DFT results

Ti substituting for Zn in stannite Cu2ZnSiTe4 (I-42m) (1 in 5) was studied in r²SCAN, where its total spin moment per cell equals 2 μ_B and its highest spin moment of any atom equals 1.607 μ_B.
Within WC, sulfur replacing fluorine (SF) (4-fold site) in Rb2KMnF6 (I4/m) (sublattice concentration 1/18) is found to have a total spin moment per cell of 11 μ_B and a highest spin moment of any atom of 3.619 μ_B.
A (100) slab of Ti6RuFe (I4/mmm) (10.6 Å slab) was studied in GGA-PBEsol, where its calculated energy gap equals 0.0 eV.
The (11-20) surface of KBr3 (R-3m) (10.6 Å film) was studied in GGA-PBEsol, where its ionization potential equals 6.2 eV.
Cobalt replacing zinc (CoZn) in zinc tungstate (ZnWO4) (P2/c) (sublattice concentration 1/8) was studied in LDA+U, where its total spin moment per cell equals 3 μ_B and its highest spin moment of any atom equals 2.660 μ_B.
Within MS1, Pb2HgO2Cl2 (C2/m) is found to have an atomic volume of 23 Å³/atom.
Within AM05, a (101) slab of BaMg2Bi2 (I4/mmm) (4.4 Å slab) is found to have an ionization potential of 3.5 eV.
A neutral platinum vacancy (VPt) in PtNiCu2 (I-4m2) (relative to the pure elements, supercell of 32 atoms) was studied in GGA-PBEsol, where its E_f equals 1.8 eV.
Within GGA-PBEsol, a (110) slab of Ba5Mg (P4/mmm) (6.1 Å slab) is found to have a calculated energy gap of 0.0 eV.
Within r²SCAN, InGa6Sb7 (P1) is found to have a unit-cell edge length a of 6.189 Å, a lattice parameter b of 7.585 Å and a cell parameter along the c axis of 9.787 Å.
In3GaAsPSb2 (Amm2) was studied in PET-MAD-S 1.6+D3(BJ) (machine-learned potential), where its formation energy per atom equals -0.2 eV/atom.
Within HSE06, the (010) surface of HgZn2SSe2 (Imm2) (8.1 Å film) is found to have a conduction band minimum below the vacuum level of 4.0 eV.
Within rev-vdW-DF2, a (11-20) slab of Hf4C2SiGe (P-6m2) (8.1 Å slab) is found to have an average DOS within approximately ±0.2 eV of the Fermi level of 0.523 states/eV per atom.
A (110) slab of FePd3Cu (Cmcm) (7.6 Å slab) was studied in MS-B86bl, where its calculated energy gap equals 0.0 eV.
Within HSE06, CrNiMo2B2 (Pnc2) (remark: doubtful: it includes the strain energy of another functional's geometry) is found to have a formation energy per atom of 0.0 eV/atom.
Within PBEsol+D3, a neutral Ga vacancy in In3GaSe4 (R3m) (32-atom cell) is found to have a highest spin moment of any atom of 0.063 μ_B.
Within B3PW91, Bi substituting for Cd (next to 4 Se) in MgCd4S3Se2 (Cm) (1 in 12) is found to have a calculated largest energy gap near the Fermi level of 1.059 eV, a calculated energy gap between occupied and unoccupied states of 0.917 eV, a total spin moment per cell of 1 μ_B and a highest spin moment of any atom of 0.347 μ_B.
Within SCAN+rVV10, a neutral gallium vacancy (VGa) (site 2 of 2) in CdGa4O7 (C2/c) (24 atoms/cell) is found to have a calculated largest energy gap near the Fermi level of 1.101 eV and a calculated energy gap between occupied and unoccupied states of 1.101 eV.
Cl substituting for S (site 2 of 3) in La3AgSnS7 (P63) (1 in 14) was studied in GGA-PBEsol, where its total spin moment per cell equals 1 μ_B and its highest spin moment of any atom equals 0.176 μ_B.
A (100) slab of ZrAu2 (I4/mmm) (7.1 Å slab) was studied in HISS, where its average DOS within approximately ±0.2 eV of the Fermi level equals 0.483 states/eV per atom.
GaAl4N2As3 (R3m) was studied in PET-OMAD-S (machine-learned potential), where its compression modulus equals 88 GPa.
Within r²SCAN, a neutral silicon-on-iridium antisite (SiIr) in ThIrSi3 (I4mm) (biaxial ε∥ = -2%, (001) plane in the ordered lattice's basis, cell size 25 atoms, μi at pure-element values) (remark: doubtful: it includes the strain energy of another functional's geometry) is found to have an E_f of 4.5 eV.
Within r²SCAN+SOC, a (100) slab of CaAu2Al (Pnma) (3.7 Å slab) (remark: doubtful: it includes the strain energy of another functional's geometry) is found to have a surface energy of 1.0 J/m2.
Within HSE06, a (110) slab of PtZnIn (F-43m) (4.3 Å slab) (remark: doubtful: it includes the strain energy of another functional's geometry) is found to have a surface energy of 0.9 J/m2.
Within HISS, a (110) slab of Ca2Zn3Ge (Pmc21) (11.4 Å slab) (remark: doubtful: it includes the strain energy of another functional's geometry) is found to have a surface energy of 1.1 J/m2.
SrPt3Ga4 (P4/mmm) was studied in HISS, where its elastic stiffness c33 equals 140.6 GPa, its elastic stiffness c44 equals 26.03 GPa and its polycrystalline Poisson's ratio ν (Hill average) equals 0.398.
ZrSnS2Se2 (Cm) was studied in rev-vdW-DF2, where its average DOS within approximately ±0.2 eV of the Fermi level equals 0.238 states/eV per atom.
Cu2Ni3Ge2 (R-3m) was studied in GGA-PBEsol, where its compression modulus equals 165 GPa.
Bismuth replacing iron (BiFe) in Cs3FeBr5 (I4/mcm) (sublattice concentration 1/4) was studied in GGA-PBEsol, where its total spin moment per cell equals 13 μ_B and its highest spin moment of any atom equals 3.363 μ_B.
Within SOGGA11, Zr4FeRu3Co16 (P-43m) is found to have a calculated energy gap of 0.0 eV.
A (0001) slab of Sc4Co2Cu (R-3m) (14.1 Å slab) was studied in HSE06, where its workfunction equals 2.9 eV.
A (010) slab of strontium carbonate (SrCO3) (P21/m) (7.6 Å slab) was studied in LDA, where its conduction band minimum below the vacuum level equals 2.4 eV.